First-principles data

Compound	System	Functional	E_strained − E_unstrained [meV/atom]	Average in-plane normal stress (+ tensile, − compressive) [GPa]
reidite (ZrSiO4)	under biaxial strain of +0.75% in the (110) plane	rigid-ion Morse (force field)	1.695	3.592